First-principles data

formula & system & functional & remark & result \\
\hline
a-InGaZnO4 & O atom (bonded to 1 In and 2 Ga; 2.89 Å from the defect) at an O vacancy holding one H (charge -1; as H on metal; the missing O was bonded to 1 In, 2 Ga and 1 Zn; nearest metals Zn at 1.9 Å, Ga at 1.9 Å, In at 2.5 Å, Ga at 2.9 Å and Ga at 3.1 Å) & LAK on r2SCAN geometries & such values missed their lab check; a learned potential made the glass; it may ionize in a larger cell; metals trap two of the electrons, and in HSE06 such forms are almost never as stable as charge +1; includes a lasting rearrangement of the glass & ¹⁷O C_Q 4.62 MHz \\
amorphous indium gallium zinc oxide with an atomic ratio of In:Ga:Zn = 1:3:6 & O atom (bonded to 1 In and 3 Zn; 3.35 Å from the defect) at an O vacancy holding two H (charge 0; as two H on metals; the missing O was bonded to 1 Ga and 3 Zn; nearest metals Ga at 1.6 Å, Zn at 2.1 Å, Zn at 2.2 Å, Zn at 2.7 Å and Zn at 3.4 Å) & LAK on r2SCAN geometries & such values missed their lab check; a learned potential made the glass & ¹⁷O C_Q -1.05 MHz \\
amorphous indium gallium zinc oxide with an atomic ratio of In:Ga:Zn = 3:2:1 & O atom (bonded to 2 In and 1 Ga; 2.80 Å from the defect) at interstitial H (charge +1; as a hydroxyl; nearest metals In at 2.6 Å, In at 2.6 Å, Ga at 2.6 Å, Ga at 2.7 Å and In at 3.0 Å) & HSE06 on r2SCAN geometries & such values missed their lab check; a learned potential made the glass & ¹⁷O C_Q 5.52 MHz \\
amorphous In-Ga oxide (In:Ga = 1:2) & O atom (bonded to 3 In; 3.05 Å from the defect) at an O vacancy (charge 0; the missing O was bonded to 3 In and 1 Ga; nearest metals Ga at 1.8 Å, In at 2.0 Å, In at 2.0 Å, In at 2.8 Å and In at 3.6 Å) & LAK on r2SCAN geometries & such values missed their lab check; a learned potential made the glass & ¹⁷O C_Q 4.88 MHz \\
amorphous oxide of Ga and Zn in the atomic ratio 1:2 & O atom (bonded to 1 Ga and 2 Zn; 3.36 Å from the defect) at interstitial H (charge -1; as H on metal; nearest metals Zn at 1.7 Å, Ga at 1.7 Å, Zn at 2.7 Å, Zn at 3.0 Å and Zn at 3.1 Å) & LAK on r2SCAN geometries & such values missed their lab check; a learned potential made the glass; usually not the lowest form at this charge & ¹⁷O C_Q 4.94 MHz \\
amorphous In-Zn oxide (In:Zn = 5:1) & O atom (bonded to 3 In; 3.14 Å from the defect) at interstitial H (charge +1; as a hydroxyl; nearest metals In at 2.6 Å, In at 2.8 Å, In at 2.9 Å, In at 2.9 Å and In at 3.1 Å) & LAK on r2SCAN geometries & such values missed their lab check; a learned potential made the glass; the sign means little, as η is near 1 & ¹⁷O C_Q 4.26 MHz \\
amorphous Ga-Zn oxide (Ga:Zn = 5:1) & O atom (bonded to 3 Ga at 1.80 to 1.93 Å), defect-free, quenched sample 3 & r2SCAN with semicore states & such values missed their lab check; a learned potential made the glass & ¹⁷O C_Q 5.41 MHz \\
amorphous indium gallium zinc oxide with an atomic ratio of In:Ga:Zn = 1:2:1 & O atom (bonded to 2 Ga and 1 Zn; 2.77 Å from the defect) at an O vacancy holding two H (charge 0; as two H on metals; the missing O was bonded to 1 In, 1 Ga and 1 Zn; nearest metals Zn at 1.8 Å, Ga at 2.1 Å, In at 2.6 Å, Ga at 3.1 Å and Ga at 3.2 Å) & HSE06 on r2SCAN geometries & such values missed their lab check; a learned potential made the glass & ¹⁷O C_Q 5.35 MHz \\
amorphous indium gallium zinc oxide with an atomic ratio of In:Ga:Zn = 2:1:2 & O atom (bonded to 1 In, 1 Ga and 1 Zn at 1.79 to 2.14 Å), defect-free, quenched sample 7 & LAK on r2SCAN geometries & such values missed their lab check; a learned potential made the glass; the sign means little, as η is near 1 & ¹⁷O C_Q 3.83 MHz \\
a-In2O3 & O atom (bonded to 4 In at 2.12 to 2.24 Å), defect-free, quenched sample 6 & r2SCAN with semicore states & such values missed their lab check; a learned potential made the glass; the sign means little, as η is near 1 & ¹⁷O C_Q 2.34 MHz \\
amorphous oxide of Ga and Zn in the atomic ratio 2:1 & O atom (bonded to 3 Ga; 3.18 Å from the defect) at an O vacancy (charge 0; the missing O was bonded to 2 Ga and 1 Zn; nearest metals Ga at 1.5 Å, Ga at 1.5 Å, Zn at 2.3 Å, Ga at 2.9 Å and Ga at 3.3 Å) & LAK on r2SCAN geometries & such values missed their lab check; a learned potential made the glass & ¹⁷O C_Q 4.63 MHz \\
amorphous oxide of In and Ga in the atomic ratio 1:1 & O atom (bonded to 2 In and 1 Ga; 2.62 Å from the defect) at interstitial H (charge -1; as H on metal; nearest metals In at 1.8 Å, In at 2.0 Å, Ga at 3.1 Å, Ga at 3.5 Å and Ga at 3.7 Å) & LAK on r2SCAN geometries & such values missed their lab check; a learned potential made the glass; usually not the lowest form at this charge & ¹⁷O C_Q 4.16 MHz \\
amorphous oxide of In and Zn in the atomic ratio 1:2 & O atom (bonded to 2 In and 2 Zn; 3.16 Å from the defect) at an O vacancy holding two H (charge 0; as two H on metals; the missing O was bonded to 2 In and 2 Zn; nearest metals In at 2.1 Å, Zn at 2.2 Å, Zn at 2.4 Å, In at 2.8 Å and Zn at 3.0 Å) & LAK on r2SCAN geometries & such values missed their lab check; a learned potential made the glass; includes a lasting rearrangement of the glass & ¹⁷O C_Q 2.89 MHz \\
amorphous indium gallium zinc oxide with an atomic ratio of In:Ga:Zn = 2:1:1 & O atom (bonded to 4 In at 2.14 to 2.21 Å), defect-free, quenched sample 8 & r2SCAN with semicore states & such values missed their lab check; a learned potential made the glass & ¹⁷O C_Q 1.27 MHz \\
amorphous indium gallium zinc oxide with an atomic ratio of In:Ga:Zn = 5:1:3 & O atom (bonded to 1 In and 2 Ga; 3.71 Å from the defect) at interstitial H (charge -1; as a hydroxyl; nearest metals Zn at 2.3 Å, Zn at 2.4 Å, In at 2.5 Å, Zn at 2.7 Å and Ga at 2.8 Å) & LAK on r2SCAN geometries & such values missed their lab check; a learned potential made the glass; the structure isn't a minimum in HSE06; it may ionize in a larger cell; metals trap two of the electrons, and in HSE06 such forms are almost never as stable as charge +1; includes a lasting rearrangement of the glass; the sign means little, as η is near 1 & ¹⁷O C_Q 4.31 MHz \\
amorphous indium gallium zinc oxide with an atomic ratio of In:Ga:Zn = 3:1:2 & O atom (bonded to 1 In and 2 Ga; 2.84 Å from the defect) at an O vacancy holding two H (charge +2; as one H on metal and a hydroxyl; the missing O was bonded to 4 In; nearest metals In at 2.1 Å, In at 2.3 Å, In at 2.3 Å, In at 2.6 Å and Ga at 3.5 Å) & r2SCAN & such values missed their lab check; a learned potential made the glass & ¹⁷O C_Q 4.93 MHz; quadrupole asymmetry parameter η 0.29 \\